{"formula": "h-BN", "sg": "P63/mmc", "case": "vacancy of N next to interstitial H, at the measured lattice, charge -1, spin 1/2, about Cs symmetry, nucleus: B with 2 N at 1.48 to 1.58 Å and 1 B at 1.86 Å, with the most spin, mean of 2 alike", "xc": "DD-PBE0 on HSE06 geometries", "isotropic ¹¹B hyperfine coupling constant [MHz]": 15.3, "b(¹¹B) (A∥ = a + 2b) [MHz]": 20.1, "CQ(¹¹B) [MHz]": 2.00, "net spin within the atom's Voronoi cell [electrons]": 0.311}